| Crystal | Space group | Functional | Result |
|---|---|---|---|
| LiAuP2 | No. 9 | r2SCAN | harmonic average of the effective mass of holes over crystal directions 0.329 mₑ |
| AuMnS2 | No. 13 | MACE-MPA-0 (machine-learned potential) | E_f -0.4 eV/atom |